compound & space group & system & method & average coefficient of linear thermal expansion between 300 K and 1600 K from MD simulations using a DFT-corrected machine-learning potential [×10⁻⁶ K⁻¹] \\
\hline
PbZrO4 & P2/c & temperature: 1600 & PET-MAD corrected by r2SCAN, by classical dynamics & 5.2 \\